Computed values

Formula, Symmetry, Theory, Result
HgZn2BeTe4, "I-42m, tetragonal", r2SCAN+rVV10, ΔEf -0.42 eV/atom
LiIn5Se8, "F-43m, cubic", G0W0 with the Wannier-Mott model (from r2SCAN), energy of the lowest-lying direct excitonic state at the G₀W₀+BSE level 0.90 eV